Simulation summary

In3La2YGa3 (space group Amm2)
functional: BEEF-vdW
formation enthalpy: -0.52 eV/atom